Calculated properties

- MgZn4S5 [Imm2], (100) slab, 7.6-Å-thick slab: PET-OMat-S (machine-learned potential) surface energy 0.43 J/m^2
- BaAg2As2 [I4/mmm], (100) slab, 9.0-Å-thick slab: PET-MAD-S 1.6 (machine-learned potential) surface energy 0.80 J/m^2